Simulation summary

[PET-OMat-S (machine-learned potential)] CrSi4NbN6 in P-3m1: ΔE_f = -0.32 eV per atom
[DFT-PBE] Ru2CaSrO6 in I-42m, tetragonal: ΔE_f = -1.77 eV per atom
[DFT-PBE] Ta2ZrMgO8 in P2, monoclinic (remark: doubtful: it includes the strain energy of another functional's geometry): ΔE_f = -3.02 eV per atom
[DFT-PBE] MoSnS4 in Imma, orthorhombic: ΔE_f = -0.43 eV per atom
[PET-OMat-S (machine-learned potential)] GaAlIn2Sb4 in R3m, rhombohedral: ΔE_f = -0.11 eV per atom
[PET-MAD-S 1.6 (machine-learned potential)] CuGa2SiN4 in P-6m2: ΔE_f = -0.27 eV per atom
[DFT (LDA)] SnBaO2 in P4mm, tetragonal: ΔE_f = -2.30 eV per atom
[LAK] ZnCNi3 in Pm-3m, cubic (remark: doubtful: it includes the strain energy of another functional's geometry): ΔE_f = 0.01 eV per atom